Calculated properties

## polar Pca2₁ phase of HfO2 with 3.12 cat.% Sr and compensating vacancies on 1.56% of O sites, film constrained in plane to the (001) net of the polar phase, biaxially strained by +1%, own lowest-energy orientation, alloy modeled by one Hf31SrO63 SQS
DFT (LDA) results
remark: not checked against measurements
calculated band gap (counting any defect levels): 3.65 eV

## monoclinic (P21/c) HfO2, clamped to the polar phase's (111) plane at +2% biaxial strain, in its own lowest orientation
DFT (PBEsol) results
remark: not checked against measurements
calculated band gap: 4.16 eV

## rock-salt ZnO
HSE06 on r²SCAN+rVV10 geometries results
calculated band gap: 2.78 eV
expt.: ZnO (phase not stated): band gap = 3.4 eV (bulk, experimental value)

## polar orthorhombic (Pca21) ZrO2 with N on 1.56% of the anion sites and F on 1.56% of the anion sites, Zr32O62NF periodic cell, no epitaxial constraint, relaxed lattice
r²SCAN+rVV10 results
remark: not checked against measurements
calculated band gap (counting any defect levels): 4.15 eV

## wurtzite AlN with In on 25% of the cation sites, with the dopants filling whole columns along c, stress-free, Al36In12N48 cell
hybrid DFT (HSE06) results
remark: this method missed its lab check
calculated band gap (counting any defect levels): 3.61 eV

## zb-GaN:Ge with Ge on 12.5% of cation sites and compensating cation vacancies on 4.17%, zero external stress, random alloy modelled by one Ga40Ge6N48 SQS
DFT (LDA) results
remark: the same calculation in HSE06 missed its lab check
calculated band gap (counting any defect levels): 1.03 eV

## polar Pca2₁ phase of Hf0.5Zr0.5O2 with 6.25 cat.% La and compensating vacancies on 1.56% of O sites, +2% biaxially strained (001) film, disorder represented by a single Hf15Zr15La2O63 SQS, concerted polarization flip along the tetragonal pathway
HSE06 on r²SCAN+rVV10 geometries results
remark: the tetragonal structure is no minimum here, so the path may pass by others
calculated band gap (at the transition state): 5.04 eV

## tetragonal P42/nmc phase of ZrO2 in which strontium replaces 6.25% of the cations, filling consecutive cation planes normal to the polar phase's b axis one at a time, and 3.12% of the oxygen atoms are removed for charge balance, Zr30Sr2O62 periodic cell, no epitaxial constraint, relaxed lattice
DFT (r2SCAN) results
remark: not checked against measurements
calculated band gap (counting any defect levels): 4.16 eV